Calculated properties

Q: What does AM05 give for Ni4SeTe3 (P-3m1) (P-3m1 order with 25% unlike pairs)?
A: The configurational energy (P-6m2 ordering taken as zero) is 3.691 meV per atom.

Q: What does DFT (PBE) give for TaNbC2 (Ama2) (remark: doubtful: it includes the strain energy of another functional's geometry)?
A: The configurational energy (P-6m2 ordering taken as zero) is 0.389 meV per atom.

Q: What does MS2 give for Mo2SSe3 (P3m1) (remark: doubtful: it includes the strain energy of another functional's geometry)?
A: The configurational energy (P-6m2 ordering taken as zero) is -1.793 meV per atom.

Task: estimate the vdW-DF-cx result for NbVN2 (Pmmn) (remark: doubtful: it includes the strain energy of another functional's geometry).
Answer: configurational energy (P-6m2 ordering taken as zero) -26.69 meV per atom

Q: What does DFT-LDA give for MoSSe (P63mc) (remark: doubtful: it includes the strain energy of another functional's geometry)?
A: The configurational energy (P-6m2 ordering taken as zero) is -7.103 meV per atom.

Q: What does DFT (PBE) give for WMo3N4 (P3m1) (P3m1 order with 6% unlike pairs) (remark: doubtful: it includes the strain energy of another functional's geometry)?
A: The configurational energy (P-6m2 ordering taken as zero) is -21.77 meV per atom.

Q: What does r2SCAN meta-GGA give for MoSeTe (P3m1) (P3m1 order with 7% unlike pairs) (remark: doubtful: it includes the strain energy of another functional's geometry)?
A: The configurational energy (P-6m2 ordering taken as zero) is -1.661 meV per atom.

Q: What does WC give for HfZr2N3 (P-3m1) (remark: doubtful: it includes the strain energy of another functional's geometry)?
A: The configurational energy (P-6m2 ordering taken as zero) is 0.854 meV per atom.

Q: What does optB88-vdW give for 2H-WSSe (P63mc) (remark: doubtful: it includes the strain energy of another functional's geometry)?
A: The configurational energy (P-6m2 ordering taken as zero) is -7.509 meV per atom.

Q: What does DFT (PBEsol) give for GeTiO4 (P-3m1) (P-3m1 order with 62% unlike pairs)?
A: The configurational energy (P-6m2 ordering taken as zero) is 12.66 meV per atom.

Task: estimate the RPBE result for Y2CdSe4 (P3m1) (P3m1 order with 25% unlike pairs) (remark: doubtful: it includes the strain energy of another functional's geometry).
Answer: configurational energy (P-6m2 ordering taken as zero) 74.83 meV per atom

Task: estimate the PET-OMat-S (machine-learned potential) result for HfZrN2 (Pmmn).
Answer: configurational energy (P-6m2 ordering taken as zero) -1.272 meV per atom

Q: What does r2SCAN meta-GGA give for HfMo2N3 (P63/mmc) (remark: doubtful: it includes the strain energy of another functional's geometry)?
A: The configurational energy (P-6m2 ordering taken as zero) is -15.99 meV per atom.

Task: estimate the MACE-MPA-0 (machine-learned potential) result for AgRu (Pmma).
Answer: configurational energy (P-6m2 ordering taken as zero) 2.022 meV per atom

Q: What does AM05+SOC give for VMo2N3 (P63/mmc) (remark: doubtful: it includes the strain energy of another functional's geometry)?
A: The configurational energy (P-6m2 ordering taken as zero) is -13.45 meV per atom.

Q: What does r2SCAN meta-GGA give for Ni4Bi3Sb (P-3m1) (P-3m1 order with 25% unlike pairs) (remark: doubtful: it includes the strain energy of another functional's geometry)?
A: The configurational energy (P-6m2 ordering taken as zero) is 0.312 meV per atom.

Q: What does r2SCAN meta-GGA give for Ni4AlAs3 (P-3m1) (P-3m1 order with 12% unlike pairs) (remark: doubtful: it includes the strain energy of another functional's geometry)?
A: The configurational energy (P-6m2 ordering taken as zero) is 16.07 meV per atom.

Q: What does r2SCAN meta-GGA give for LiPb (Pmmn) (remark: doubtful)?
A: The configurational energy (P-6m2 ordering taken as zero) is 21.41 meV per atom.